At the GAM level, rhombohedral AlGa3InSb5 (#160) (biaxial ε_∥ = +2%, (0001) plane) (remark: doubtful: the gap is so narrow that the bands may be crossed or inverted) shows a calculated smallest direct gap of 0.041 eV.
According to DFT (r2SCAN), TiAl3-type Pd3In (I4/mmm) (+0.75% uniaxial strain along [110]) (remark: without LO-TO splitting) has a maximum zone-center phonon frequency (no LO-TO splitting) of 198 cm-1.
According to DFT-LDA, tetragonal ZrHfN2O (#107) (+0.5% axial strain in the [110] direction) has an E_strain of 0.292 meV/atom and an axial stress under uniaxial loading (tensile positive) of 1.198 GPa.
According to HSEsol, tetragonal NbTiGe2As2 (#99) has a calculated energy gap of 0.00 eV.
According to vdW-DF-cx, tetragonal BiAg3Se4 (#121) has a lowest zone-centre optic mode frequency (negative when imaginary) of 17.97 cm-1.
At the rVV10 level, KGaSSe (C2/m) shows a formation energy from the elements of -0.89 eV/atom.
According to BEEF-vdW, tetragonal Al4Sc5Y (#123) has a formation energy from the elements of -0.35 eV/atom.
At the DFT (r2SCAN) level, orthorhombic Al3BP3As (#25) shows a distance from B to its farthest first-shell neighbor of 2.150 Å.
At the hybrid DFT (HSE06) level, tetragonal In3PtLa (#107) shows a formation energy from the elements of -0.75 eV/atom.
At the DFT (PBEsol) level, trigonal FeNaO6I (#149) shows a formation energy from the elements of -1.01 eV/atom.
At the DFT (PBEsol) level, trigonal ordered Sn0.5Ge1.5C (#156) shows a V/N of 16.8 Å3/atom.
At the DFT-LDA level, trigonal Sc2LaNC2 (#164) (remark: doubtful: it includes the strain energy of another functional's geometry) shows a formation energy from the elements of -0.51 eV/atom.
At the hybrid DFT (HSE06) level, rhombohedral PdB4 (#166) shows a V/N of 8.1 Å3/atom.
According to EAM (force field), MoSi2-type PdTi2 has a lowest zone-centre optic mode frequency (negative when imaginary) of 184.5 cm-1.
According to DFT (r2SCAN), monoclinic CaSb2O6 (#12) has an average distance from Sb to its 6 nearest neighbors of 2.003 Å.
According to DFT (PBEsol), monoclinic Ga2Ca2SrAs4 (#12) has a V/N of 25.6 Å3/atom.
At the optB88-vdW level, orthorhombic In2NiCa (#63) shows a D(E) averaged from about 0.4 eV below to about 0.4 eV above E_F of 0.481 states/eV per atom.
At the MACE-MPA-0 (machine-learned potential) level, Sr2AuO2Br (R-3m) shows a c44 of 8.75 GPa, an isotropic Poisson ratio (VRH) of 0.350, a longitudinal wave velocity of the polycrystalline aggregate of 3.324 km s⁻¹, a v_t (polycrystal) of 1.596 km s⁻¹ and an elastic Debye temperature θ_D of 185.9 K.
According to DFT (r2SCAN), Ti2Rh4SiGe (Cmmm) has a D(E) averaged from about 0.4 eV below to about 0.4 eV above E_F of 0.468 states/eV per atom and a highest Γ-point phonon frequency of the simulation cell of 360.6 cm-1.
According to DFT-LDA, chalcopyrite MgSiAs2 (remark: without LO-TO splitting) has a maximum zone-center phonon frequency (no LO-TO splitting) of 393 cm-1.
At the DFT (r2SCAN) level, MgRh2In (Fm-3m) shows a crystal density of 9.195 g cm⁻³, a mean nearest-neighbour distance of 2.725 Å, a unit-cell edge length a of 6.293 Å and an average Mg-site bond length (8 nearest neighbors) of 2.725 Å.
According to rSCAN, cubic RbTlSe (#216) has an effective mass of electrons of 0.60 mₑ.
According to DFT (PBEsol), monoclinic ordered Ga0.5Al0.5As (#10) has an elastic Debye temperature θ_D of 332.0 K.
At the HSE12 level, tetragonal Y2AsN (#123) shows a V/N of 19.8 Å3/atom.